Calculated properties

* orthorhombic LiMgLa<sub>2</sub>Ir<sub>2</sub>Si<sub>4</sub> (C222): DFT (PBEsol) calculated VBM–CBM gap 0.00 eV
* monoclinic MoNb<sub>2</sub>Si<sub>3</sub>Ge<sub>3</sub> (C2): SOGGA11 mean atomic volume 15.4 Å³ per atom
* C6H6BFO2 (P21/c), +2% biaxial strain in the (010) plane: HSE06+D3 (remark: doubtful: two programs disagree under rVV10) m<sub>h</sub>* (harmonic average over directions) 3.478 m0
* trigonal BaZrV<sub>2</sub>O<sub>8</sub> (P-3m1): AM05 (remark: doubtful: it includes the strain energy of another functional's geometry) E<sub>f</sub> -2.93 eV atom⁻¹
* orthorhombic CaPd<sub>6</sub>Bi (Cmmm), Cmmm ordered phase: hybrid DFT (HSE06) electronic DOS in a window of about ±0.4 eV centered on the Fermi energy 0.267 states/eV per atom
* orthorhombic PbCd<sub>2</sub>STe<sub>2</sub> (Imm2), biaxial ε<sub>∥</sub> = +1%, (001) plane: DD-PBE0 calculated lowest direct band-gap energy E<sub>dir</sub> 1.838 eV
* tetragonal ScAgOSe (P4/nmm): DSH calculated VBM–CBM gap 2.12 eV
* monoclinic Ga<sub>3</sub>Al<sub>2</sub>N<sub>2</sub>Sb<sub>3</sub> (Cm), cell parameters taken from Ga<sub>3</sub>Al<sub>2</sub>N<sub>2</sub>As<sub>3</sub>: hybrid DFT (HSE06) electronic DOS in a window of about ±0.2 eV centered on the Fermi energy 0.043 states/eV per atom
* monoclinic Sn<sub>4</sub>AtI<sub>7</sub> (Cm): HSE12 calculated VBM–CBM gap 2.42 eV
* tetragonal VNi<sub>7</sub>Ge<sub>2</sub> (I4/mmm), P = 6 GPa: DFT (PBEsol) mean atomic volume 11.8 Å³ per atom
* orthorhombic AgRhGeS<sub>4</sub> (Imma): DFT (r2SCAN) mean atomic volume 18.8 Å³ per atom
* Ag4Al3GaTe8 (Cm): hybrid DFT (HSE06) (remark: doubtful) calculated VBM–CBM gap 0.36 eV